Crystal	Symmetry	Method	Remark	Energy of mixing from GeBiTe3 and GeBiSe3 in the P-31m structure [meV/atom]
GeBiTe$_2$Se	No. 5	r2SCAN+rVV10	doubtful: it includes the strain energy of another functional's geometry	7.552